Calculated properties

1. NaBeN in Cmce: DFT (PBEsol) Hill shear modulus 38.04 GPa, Hill Young's modulus E_H 98.10 GPa, Voigt-Reuss-Hill Poisson ratio ν_VRH 0.290, longitudinal acoustic velocity (polycrystalline average) 7.407 km/s, polycrystalline transverse sound velocity 4.030 km/s